First-principles data

tetragonal Y₃Ag₂ (space group I4/mmm, no. 139) / DFT (r2SCAN) / ΔH_f -0.25 eV per atom
cubic V₆GaGe (space group Pm-3, no. 200) / DFT (r2SCAN) / largest on-site spin moment (sphere-integrated) 0.96 μ_B
orthorhombic Sc₂Zn₃ (space group Cmcm, no. 63) / DFT (r2SCAN) / C44 68.7 GPa / C55 61.5 GPa / C66 36.7 GPa
TmRh2Si2 (space group I4/mmm) / DFT (r2SCAN) / plasma energy 4.42 eV / root-mean-square Fermi velocity 5.32 ×10⁵ m/s / figure of merit ρ_0λ 15.1 ×10⁻¹⁶ Ω m² / lowest free-carrier plasma energy 3.85 eV / largest intraband plasma frequency 5.39 eV / resistivity × MFP along the best axis 10.8 ×10⁻¹⁶ Ω m²
Zr2NiGe2 (space group C2/m) / DFT (r2SCAN) / zirconium 4d density of states at the Fermi energy per eV per zirconium atom 0.96 / nickel 3d density of states at the Fermi energy per eV per nickel atom 0.55 / germanium 4s density of states at the Fermi energy per eV per germanium atom 0.008 / germanium 4p density of states at the Fermi energy per eV per germanium atom 0.13
Nb6MnIn (space group Pm-3) / DFT (r2SCAN) / real dielectric function ε_1(633 nm) -7.5 / imaginary permittivity ε″ at 633 nm 29
monoclinic C₅H₆S₄ (space group C2/c, no. 15) / r²SCAN+rVV10 / C46 -0.9 GPa
monoclinic ordered Ba₁.₅Ca₀.₅LaTe₃ (space group C2/m, no. 12) / r²SCAN+rVV10 / C44 36.6 GPa / C55 36.6 GPa / C66 24.4 GPa / C15 -16.3 GPa / C25 16.1 GPa / C35 -0.1 GPa
tetragonal ordered Rb₀.₅K₀.₅GaF₄ (space group I-4, no. 82) / DFT (r2SCAN) / principal EFG component V_zz at the Rb site 0.027 ×10²¹ V/m² / quadrupole asymmetry parameter for rubidium 0.00 / Rb NQCC (absolute value) 0.086 MHz / Rb NQR frequency ν_NQR (highest line) 0.043 MHz / principal EFG component V_zz at the K site -0.23 ×10²¹ V/m² / quadrupole asymmetry parameter for potassium 0.00
Y3C (space group R-3m) / DFT (r2SCAN) / minimum yttrium–carbon bond distance d_min 2.48 Å / Y–Y nearest-neighbor distance 3.41 Å
monoclinic CaNiGe₂O₆ (space group P2₁/c, no. 14) / r²SCAN+U / separation of the two highest valence bands in the VBM spin channel 0.19 eV
monoclinic YSbF₈ (space group P2₁/m, no. 11) / r²SCAN shifted to the HSE06 gap / refractive index in the long-wavelength limit 1.49 / ion-clamped dielectric constant 2.22 / optical constant n at 589 nm 1.50 / optical birefringence (λ → ∞) 0.030 / birefringence (λ = 589 nm) 0.031 / constringence 82